monoclinic Na<sub>2</sub>LiPdF<sub>6</sub> (P2<sub>1</sub>/c) by DFT-r2SCAN => average Bader volume of Na 8.1 Å^3, average Bader volume of Li 3.0 Å^3, average Bader volume of Pd 12.1 Å^3, average Bader volume of F 14.1 Å^3